zinc metagermanate ilmenite
functional: r²SCAN+U, scaled to measurement
energy of Mn²⁺'s emission from r2SCAN+U: 1.87 eV

Na₃Sr₂LuW₄Re₂O₂₄ in I-4, ion: Mn2+
functional: r²SCAN+U, scaled to measurement
energy of Mn²⁺'s emission from r2SCAN+U: 2.13 eV

CaGa2O4 in Fd-3m
functional: r²SCAN+U, scaled to measurement
energy of Mn²⁺'s emission from r2SCAN+U: 2.42 eV

dolomite-type MgSn(BO₃)₂
functional: r²SCAN+U, scaled to measurement
energy of Mn²⁺'s emission from r2SCAN+U: 1.90 eV

thallium magnesium fluoride in R-3m
functional: r²SCAN+U, scaled to measurement
energy of Mn²⁺'s emission from r2SCAN+U: 2.16 eV